crystal, space group, system, theory, result
AlGaPSb, No. 160, (10-10) plane strained biaxially by +1.5%, PET-OMat-S (machine-learned potential), volume per atom 25.6 Å³/atom
CuCo, No. 187, (10-10) plane strained biaxially by -1.6%, vdW-DF, net spin moment 0.78 μB/atom
PtTe, No. 166, (10-10) plane strained biaxially by -1.2%, LDA, density of states within about 0.2 eV of the Fermi energy 0.467 states/eV per atom; average band velocity magnitude at EF 8.130 10⁵ m/s
NbPb2ScO6, No. 25, under uniaxial strain of -0.8% in the [010] direction, LDA, hole conductivity effective mass (directional harmonic mean) 0.494 m0; elastic strain energy 0.576 meV/atom; applied uniaxial stress (σ > 0 for tension) -1.768 GPa
defect chalcopyrite ZnGa2Se4, I-4, -, PBEsol, electron band mass 0.13 m0
GaSnSbS4, -, sheet, r2SCAN, mean distance to the closest neighbouring atom 2.644 angstrom; vertical distance between the top and bottom atoms 9.534 angstrom; a-axis length 3.805 angstrom; average nearest-neighbor distance at the 6-coordinate Ga site 2.589 angstrom
zinc-blende InP, F-43m, +2.4% biaxial strain in the (001) plane, SevenNet-l3i5+D3(BJ) (machine-learned potential), elastic strain energy 10.58 meV/atom; mean in-plane stress σ∥ (positive = tensile) 2.685 GPa
Co3NiSi8, C2/m, -1% biaxial strain in the (001) plane, PBEsol, volume per atom 12.4 Å³/atom